Computed values

Zr4TaN4 (I4/m), (001) surface, 9.2 Å film
functional: r2SCAN meta-GGA
density of states within about 0.2 eV of the Fermi energy: 0.317 states/eV per atom

PdAg2 (I4/mmm)
functional: r²SCAN+SOC
density of states within about 0.2 eV of the Fermi energy: 0.341 states/eV per atom
avg. Fermi velocity v_F: 9.202 10⁵ m/s

(110)-oriented Al3Rh2Nb surface (P4/mmm, #123), d_slab = 8.3 Å
functional: DFT (PBEsol)
density of states within about 0.2 eV of the Fermi energy: 0.638 states/eV per atom

(001)-oriented Pt3RhNb surface (Cmcm, #63), d_slab = 3.9 Å
functional: r²SCAN+SOC
density of states within about 0.2 eV of the Fermi energy: 0.893 states/eV per atom

SrAg2GaSi, (100) film, about 9 Å thick (on the ordered crystal's own axes), with Au for the outermost Ag
functional: TM
density of states within about 0.2 eV of the Fermi energy: 0.363 states/eV per atom

(11-20)-oriented Al4PtRu surface (R-3m, #166), d_slab = 8.3 Å
functional: r2SCAN meta-GGA
density of states within about 0.2 eV of the Fermi energy: 0.372 states/eV per atom

(10-10)-oriented RuTiP surface (P-62m, #189), d_slab = 21.5 Å
functional: r²SCAN+SOC
density of states within about 0.2 eV of the Fermi energy: 0.673 states/eV per atom

Ga2RhSc3 (P4/mmm, #123)
functional: vdW-DF3-opt1
density of states within about 0.2 eV of the Fermi energy: 0.526 states/eV per atom